[r2SCAN on r2SCAN+rVV10 geometries] Mg_Al–V_N complex at the 180° (112̄0) domain wall in wurtzite AlN, armchair wall between inversion domains, defect charge +2, coordinates (0.333, 0.667, 0) and (-0.333, 0.333, 0) referred to the nonpolar parent cell, one complex in 107 Å² of wall, propagation under a planar-wall constraint (remark: not checked against measurements; uncorrected for its images' field, which can attract the wall): overall barrier to wall passage through the defect, lower-barrier direction = 2.344 eV, overall energy barrier for the domain wall to pass the defect, harder direction = 2.573 eV
[r2SCAN+rVV10] polar orthorhombic Pca2₁ HfO₂ with Si on an Hf site paired with a vacant O site at the 180° domain wall on (100), tetragonal pattern reversed, polar layers in register, charge 0, defect at (0, 0, 0) and (0.25, -0.25, 0.25) in the non-polar parent cell, 3-fold O site, one defect per 51 Å² of wall, wall moving with O crossing the cation plane (remark: not checked against measurements; the defect partly reverses its neighbours; a well on the path isn't counted): overall barrier to wall passage through the defect, lower-barrier direction = 0.880 eV, overall energy barrier for the domain wall to pass the defect, harder direction = 1.383 eV
[r2SCAN on r2SCAN+rVV10 geometries] Al(Hf) substitutional point defect at the 180° domain wall with (010) wall plane in FE orthorhombic Pca2_1 HfO₂, same tetragonal pattern either side, aligned polar layers, biaxial strain of -2% across the polar axis, charge state -1, defect position (0, 0, 0) relative to the non-polar parent cell, one defect per 52 Å² of wall, wall stepping with oxygen held in its cation tetrahedron (remark: not checked against measurements; the wall slides freely from some places; a well on the path isn't counted; uncorrected for its images' field, which can attract the wall): overall barrier to wall passage through the defect, lower-barrier direction = 0.407 eV, overall energy barrier for the domain wall to pass the defect, harder direction = 0.407 eV